| compound | space group | theory | V/N [Å³/atom] |
|---|---|---|---|
| BeMn₃Ta₂ | R-3m, No. 166 | r²SCAN | 12 |
| NbW2Mo | F-43m | HSE | 16 |